First-principles data

Within r²SCAN, ScRhAu2 (space group I4/mmm, No. 139) is found to have a phonon-induced electrical resistivity parallel to the basal plane at 300 K of 22.50 micro-ohm cm, a c-axis resistivity due to electron-phonon scattering at 300 K of 10.07 micro-ohm cm, an electron-phonon coupling parameter of 0.167 and an electronic mean free path at T = 300 K of 15.99 nm.